First-principles data

At the DFT (PBEsol) level, a neutral O vacancy (site 2 of 2) in MnCr2O4 [I41md] (28-atom cell, from the pure elements) shows an E_f of 4.77 eV.
At the PET-OMat-S+D3(BJ) (machine-learned potential) level, the neutral Mg vacancy (V_Mg) in MgZn₂O₃ [#186] (48-atom simulation cell, with respect to the elemental phases) shows an E_f of 8.09 eV.